According to PBE0-D3(BJ)//ωB97X-D3(BJ), the gas-phase ligand exchange Zr(N(CH3)2)4 + AlCl3 → Zr(N(CH3)2)3Cl + Al(N(CH3)2)Cl2 (remark: not checked against measurements) has an enthalpy of reaction at 298 K of -68.5 kJ mol⁻¹. At the r2SCAN+rVV10 on rev-vdW-DF2 geometries level, an ordered monolayer of the carboxylic acid C5H10O2 (R-COOH → RCOO* + H*, R = butyl, H* on a surface anion) on pristine MgO(100) (2-molecule cell, 4.55 molecules/nm²) (remark: this kind of calculation missed its lab check; such changes were mostly too negative) shows a work function shift ΔΦ on coating (vacuum-level step, excluding band bending) of 0.89 eV. At the r2SCAN on HSE06 geometries level, a fluorine–lithium defect pair (Fᵢ–Li_Zn) in InGaZnO₄ in P2/m (Ga and Zn ordered in rows, charge -1, spin 1/2, about C1 symmetry, nucleus: Ga with 4 O at 1.82 to 1.87 Å, 1.82 Å from the atom with the most spin) shows a nuclear quadrupole coupling constant (NQCC) of gallium-69 of -14.4 MHz and a Voronoi atomic spin population ρ of -0.008 electrons. According to r2SCAN+rVV10, the band of the torsion of OH bonded to Si (one mode per cell) at the reacting site before the step O-H* + SiMe3(NC4H8) → O-SiMe2(NC4H8)* + CH4 on a-SiO₂ (4.1 OH/nm²) (cell covering 1.5 square nanometres) (remark: not checked against measurements; one small patch, and a learned potential made the glass; less sure, as it couples to atoms that were held) has an infrared intensity I⊥ (per cell, field perpendicular to the surface plane) of 13 km/mol. According to r2SCAN+rVV10 on rescaled r2SCAN geometries, S migration by the interstitial mechanism in VSi2 in P6222 (on the way S takes a site of Si and pushes that atom out) (remark: not checked against measurements; an unconverged hop may be higher; reaching this path from the most stable site may cost more; by separate channels that join only at a higher energy) has an Em in the (001) plane (w/o ZPE) of 0.67 eV and a migration energy Em within the (001) plane including r2SCAN ZPE of 0.66 eV. At the PBEsol on rescaled r2SCAN geometries level, a free-standing [21̄1̄0] NW (diameter 1.08 nm) of NbSi₂ in P6₂22 (30 atoms per unit cell, composition Nb₁₀Si₂₀) (remark: partly reconstructed from the ideal cut; functionals differ widely on its moments; its moments gain little, and may vanish with more k-points) shows a largest atomic moment, m_max of 0.00 μ_B. According to RPBE, an isolated Co adatom on Ir(111) under 1.5% biaxial compressive strain (remark: the same calculation in r2SCAN+rVV10 missed its lab check on metal adatoms) has an adsorption energy relative to the free atom (negative = bound) of -3.348 eV. According to DD-r2SCAN, the complex formed by a carbon vacancy and a vanadium substitutional on silicon in 4H-SiC (C(h) and Si(h) sites, total moment 1 μB at q = +2 and 2 μB at q = +1, metastable geometry at q = +2) (remark: such barriers missed their lab check, and real ones can be far lower) has a classical hole trapping barrier from configuration-coordinate potential energy curves, defect charge +1 before capture of 0.02 eV and a hole capture barrier from Marcus theory (initial charge state +1) of 0.02 eV. According to PBEsol, a random distribution of F on the Ir sublattice of IrAl in Pm3̄m (11.8 defects per 100 lattice sites, i.e. 24% of the Ir sublattice) (remark: the lattice partly rebuilt itself on relaxing; not fully relaxed) has a mass per unit volume of 11.0 g/cm³ and a relative volume difference from the pristine crystal with the same number of sites (uncertain by 0.5 percentage points or more) of 0.7 %. At the rev-vdW-DF2 level, AlH3(N(CH3)3) adsorbed on Al-terminated Al3Ta(110) precovered with 8.6 CH3O per nm² (1.4 nm² cell) (remark: this method missed its lab check on clean surfaces; an adsorbed state may be short-lived; it may split as it lands; the layer has a lower arrangement that the search missed; it binds differently on the clean surface) shows an adsorption energy relative to that on the clean surface (positive = destabilized) of 1.26 eV. According to r2SCAN+rVV10//rev-vdW-DF2, the reaction MoCp(CO)2(NO)(g) + 7/2 O3(g) → Mo(s) + 4 CO2(g) + 3 CO(g) + 1/2 N2(g) + 5/2 H2O(g) (remark: this method missed its lab check, putting depositions too far uphill) has a reaction energy from total electronic energies of -26.33 eV, a reaction Gibbs energy at 200 °C with all gaseous species at partial pressures of 1 bar of -30.10 eV, a reaction Gibbs energy at 300 °C with all gaseous species at partial pressures of 1 bar of -30.88 eV and a reaction Gibbs energy at 400 °C with all gaseous species at partial pressures of 1 bar of -31.65 eV. According to r2SCAN+rVV10, HfO₂ in the orthorhombic Pbcn structure with 6.25% Er on the cation sublattice and 1.56% charge-compensating vacancies on the O sublattice (Hf₃₀Er₂O₆₃ SQS supercell, one configuration, matched to the polar phase's (001) plane at -2% biaxial strain, own lowest-energy orientation) has a Q_Bader(Er), mean of 2.21 e, a Q_Bader(Hf), mean of 2.73 e and a Q_Bader(O), mean of -1.37 e.